formula  case  theory  remark  log10 of the rate constant of the reverse reaction in s⁻¹ at 400 °C  log10 of the reaction probability per surface collision at 400 °C
bare tungsten(110)  reaction WOCl4 → WOCl4* (between the inhibitors) at a full inhibitor layer of butanethiol (bound by BuSH → C4H9S* + ½ H2; 6.1 per nm²), less one molecule per cell,, 1.48 nm² cell, gas at 10 Pa  transition-state theory on optB88-vdW//r2SCAN+rVV10  not checked against measurements; a lower path may exist; from a constrained structure, not a true saddle; its electronic state is in doubt; the inhibitors move aside, over an unknown barrier; the reference layer relaxed to a lower form; the top may be a constrained point on the way into the layer; with estimated vibrations  5.5  -0.5